free-standing wz-ZnO(0001) (bulk space group P6_3mc, thickness of 7 cation layers), 2×2 cell, with 2 × (OH⁻ added on the positive face and H⁺ added on the negative face), doped with 2 N for O and 1 O vacancy per 36 Å² cell, dopants in the middle layers by r2SCAN+rVV10 (remark: not checked against measurements) → mean change of the bond vectors well away from the dopants 0.02 Å